Calculated properties

YNiB4 (Cmmm) by r²SCAN -> density 5.49 g/cm³, cohesive energy 6.16 eV/atom, states at Fermi level 0.331 per eV per atom
Li1 Se1 Te1 Y1 (R3m) by r²SCAN -> density 4.83 g/cm³, energy above competing phases 17 meV/atom, cohesive energy 4.36 eV/atom